{"compound": "CoZnO2", "space_group": "Pc, #7", "method": "PBEsol+DMFT", "max. long-lived d moment (PM state) [μ_B]": 2.846, "largest instantaneous d-shell moment m_inst [μ_B]": 2.873}
{"compound": "Na2Cu2CrTe4", "space_group": "C2/m, #12", "method": "PBEsol+DMFT", "max. long-lived d moment (PM state) [μ_B]": 3.491, "largest instantaneous d-shell moment m_inst [μ_B]": 3.688}
{"compound": "MnCo2Ge", "space_group": "Fm-3m, #225", "system": "Zn_Ge defect, sublattice concentration 1/8", "method": "PBEsol+DMFT", "max. long-lived d moment (PM state) [μ_B]": 3.391, "largest instantaneous d-shell moment m_inst [μ_B]": 3.573}
{"compound": "MoIr3", "space_group": "P63/mmc, #194", "method": "PBEsol+DMFT", "max. long-lived d moment (PM state) [μ_B]": 0.091, "largest instantaneous d-shell moment m_inst [μ_B]": 1.757, "mass enhancement factor": 1.033}
{"compound": "Mo2N3", "space_group": "Cm, #8", "method": "PBEsol+DMFT", "max. long-lived d moment (PM state) [μ_B]": 0.000, "largest instantaneous d-shell moment m_inst [μ_B]": 1.668, "mass enhancement factor": 1.022}
{"compound": "2H-CuAlO2", "space_group": "P63/mmc, #194", "system": "Mn_Cu defect, sublattice concentration 1/8", "method": "PBEsol+DMFT", "max. long-lived d moment (PM state) [μ_B]": 4.315, "largest instantaneous d-shell moment m_inst [μ_B]": 4.388}
{"compound": "SrNiF4", "space_group": "Cmc21, #36", "system": "(0 1 0) slab, film thickness 21.5 Å", "method": "PBEsol+DMFT", "remark": "not the ground state", "max. long-lived d moment (PM state) [μ_B]": 1.931, "largest instantaneous d-shell moment m_inst [μ_B]": 1.949}
{"compound": "Fe11Si5", "space_group": "Pm-3m, #221", "system": "Ir_Si defect (site 3 of 3), sublattice concentration 1/10", "method": "PBEsol+DMFT", "max. long-lived d moment (PM state) [μ_B]": 2.256, "largest instantaneous d-shell moment m_inst [μ_B]": 2.564}